- U4O8Br3Cl, sheet: SevenNet-l3i5 (machine-learned potential) alloy formation energy referenced to the corresponding UO2Br and UO2Cl sheets 0.194 meV/atom